Calculations on the elementary step C2H5* + O* → CH3CH* + OH* on Mo(321) with rev-vdW-DF2 (remark: this method missed its lab check) yield an activation barrier with respect to the separately adsorbed reactants of 1.27 eV. With optB88-vdW//rev-vdW-DF2, we obtain for the elementary step CH2CH* + O* → C2H2* + OH* on Ru(10-15) (remark: the same calculation in rev-vdW-DF2 missed its lab check) an activation barrier with respect to the separately adsorbed reactants of 1.34 eV. Calculations on the reaction cyclo[CCH2CH2CCHCH2CH2CH]* + O* → cyclo[CCCH2CH2CCHCH2CH2]* + OH* on Ir(211) with rev-vdW-DF2 (remark: this method missed its lab check; a much lower path may exist) yield an activation barrier with respect to the separately adsorbed reactants of 1.78 eV. With r2SCAN+rVV10//rev-vdW-DF2, we obtain for the reaction cyclo[CCCH2CH2CHCHCHCH2]* + O* → cyclo[CCCH2CH2CCHCHCH2]* + OH* on Rh(211) (remark: the same calculation in rev-vdW-DF2 missed its lab check; the slab's lower magnetic state isn't used) an activation barrier with respect to the separately adsorbed reactants of 1.76 eV.